compound; case; functional; remark; result
bare NiAl(110); "surface Al atom (bonded to 6 Ni and 3 Al, and to F of the adsorbate; 0.1 Å above the adsorbate-free surface's top heavy atom) beside reacted ClF3 (split into Cl (on Al and Ni) and 3 × F (on Al)), coverage 1.08 per nm²"; r2SCAN on r2SCAN+rVV10 geometries; other products may be lower; "initial-state Bader charge of Al (no core hole) 1.77 e; QTAIM charge of Al in the presence of the core hole, including the hole's charge 0.50 e"
(0001)-oriented α-Al2O3 with its surface hydroxylated to 15.3 bridging OH per nm²; "Al atom (in C3H9Al, which has no bond to the surface; bonded to 3 C) of the adsorbed product of the step O-SiMe3* + Al2Me6 → O-Al2Me5* + SiMe4 (earlier: SiMe3(NMe2) binds at O-H and loses NMe2 as HNMe2), adsorbate coverage of 0.73 per nm²"; r2SCAN on r2SCAN+rVV10 geometries; the product may have lower forms; "initial-state Bader charge of Al (no core hole) 2.27 e; QTAIM charge of Al in the presence of the core hole, including the hole's charge 2.24 e; screening electrons gained by the adsorbate with the core hole (Bader count, which overstates charge transfer) 0.08"
AlN(0001), with NH2 on three in four of the top Al atoms and NH3 on the rest; Al atom (bonded to 3 C, and to N of the surface) of intact adsorbed AlMe3, coverage 1.00 per nm²; r2SCAN on r2SCAN+rVV10 geometries; the slab has an unscreened polarization field; "initial-state Bader charge of Al (no core hole) 2.30 e; QTAIM charge of Al in the presence of the core hole, including the hole's charge 2.34 e; screening electrons gained by the adsorbate with the core hole (Bader count, which overstates charge transfer) 0.21"
clean (110) surface of RuAl; "surface Al atom (bonded to 6 Ru and 2 Al, and to Mo of the adsorbate; 0.3 Å below the adsorbate-free surface's top heavy atom) beside intact adsorbed MoCl5, adsorbate coverage of 1.00 per nm²"; r2SCAN on r2SCAN+rVV10 geometries; at best metastable, as a reacted form is lower; "initial-state Bader charge of Al (no core hole) 1.69 e; QTAIM charge of Al in the presence of the core hole, including the hole's charge 0.23 e"